Simulation summary

r2SCAN+rVV10 gives a surface Hf atom (bonded to 5 O and N, and to O of the adsorbate; 1.2 Å below the adsorbate-free surface's top heavy atom) beside reacted H2O (split into OH (on Hf) and H (on N)) on aminated monoclinic HfO2(001), with 3.8 bridging NH2 and 3.8 bridging OH per nm² (coverage 0.95 per nm²) (remark: the surface is metastable, as it has a lower form; other products may be lower) a shortest bond length Hf-O of 1.99 Å, a longest bond length Hf-O of 2.24 Å, a bond length Hf-N of 2.40 Å and a bond length Hf-O (to the adsorbate) of 2.15 Å.